Computed values

Compound, Symmetry, System, Method, Calculated band gap [eV], measured
B1 ZnO, -, "(001) slab, 6.4 Å thick", DFT-LDA, 0.76, "bulk ZnO (hexagonal): band gap = 3.3 eV (4 K, direct)"
wurtzite MgO, P63mc, -, PBEsol+D3(BJ), 3.26, MgO (Fm-3m): band gap = 8.0 eV (probably optical gap)
3C-SiC, F-43m, "(110) surface, 10.8 Å film, hydrogen-capped", HSE06@PBE, 2.76, "bulk SiC (cubic, F-43m): band gap = 2.39 eV (300 K)"
Pd4Te5S3, #146, -, HSEsol, 0.00, -